Simulation summary

Formula & Space group & Case & expt. & Functional & Result \\
\hline
trigonal ScAl$_{2}$C$_{2}$ & No. 164 & spin-orbit: if heavy & - & phonons alone in r2SCAN, at 300 K & resistivity due to electron-phonon scattering at 300 K 19.39 μΩ-cm; conduction-electron mean free path at 300 K calculated with r2SCAN plus any correction for spin-orbit interaction 8.1 nm \\
Mg2HfN2 & P63mc & spin-orbit: if heavy & - & the Boltzmann equation for a metal (on r2SCAN's electron-phonon coupling, with PBEsol's spin-orbit correction) & resistivity due to electron-phonon scattering at 300 K 18.40 μΩ-cm; r2SCAN electron-phonon resistivity at 300 K in the lowest-resistivity direction, including any SOC correction 13.15 μΩ-cm; maximum-to-minimum directional resistivity ratio from r2SCAN with any spin-orbit coupling correction 6.96; conduction-electron mean free path at 300 K calculated with r2SCAN plus any correction for spin-orbit interaction 17.5 nm; electron Drude lifetime τ$_{D}$ at T = 300 K from r2SCAN, with spin–orbit correction if any 24.1 fs; r2SCAN resistivity of a square wire of width 8 nm at 300 K, including any spin-orbit correction 27.2 μΩ-cm \\
tetragonal Ta$_{2}$B & No. 87 & spin-orbit: if heavy & - & the Boltzmann equation for a metal (on r2SCAN's electron-phonon coupling, with PBEsol's spin-orbit correction) & resistivity due to electron-phonon scattering at 300 K 21.40 μΩ-cm; r2SCAN electron-phonon resistivity at 300 K in the lowest-resistivity direction, including any SOC correction 14.54 μΩ-cm; maximum-to-minimum directional resistivity ratio from r2SCAN with any spin-orbit coupling correction 1.93; conduction-electron mean free path at 300 K calculated with r2SCAN plus any correction for spin-orbit interaction 7.2 nm; electron Drude lifetime τ$_{D}$ at T = 300 K from r2SCAN, with spin–orbit correction if any 13.1 fs; r2SCAN resistivity of a square wire of width 8 nm at 300 K, including any spin-orbit correction 21.1 μΩ-cm \\
CrB-type ScSi & No. 63 & spin-orbit: if heavy & resistivity 30 μΩ cm (293 K) & phonons alone in r2SCAN, at 300 K & resistivity due to electron-phonon scattering at 300 K 17.71 μΩ-cm; conduction-electron mean free path at 300 K calculated with r2SCAN plus any correction for spin-orbit interaction 9.3 nm \\
orthorhombic WMn$_{2}$B$_{4}$ & No. 71 & - & - & phonons alone in PBEsol, with the spins held in order, at 300 K & resistivity due to electron-phonon scattering at 300 K 12.27 μΩ-cm; electronic mean free path ℓ (300 K, phonon scattering only) 15.5 nm \\
rhombohedral Ba$_{2}$Cu$_{3}$ & No. 166 & spin-orbit: if heavy & - & phonons alone in r2SCAN, at 300 K & resistivity due to electron-phonon scattering at 300 K 28.16 μΩ-cm; conduction-electron mean free path at 300 K calculated with r2SCAN plus any correction for spin-orbit interaction 10.0 nm \\
YAlSi & Cmcm & spin-orbit: if heavy & - & phonons alone in r2SCAN, at 300 K & resistivity due to electron-phonon scattering at 300 K 15.71 μΩ-cm; conduction-electron mean free path at 300 K calculated with r2SCAN plus any correction for spin-orbit interaction 13.6 nm \\
orthorhombic Co$_{2}$Cu & No. 71 & - & - & phonons alone in PBEsol, with the spins held in order, at 300 K & resistivity due to electron-phonon scattering at 300 K 2.54 μΩ-cm; electronic mean free path ℓ (300 K, phonon scattering only) 54.3 nm \\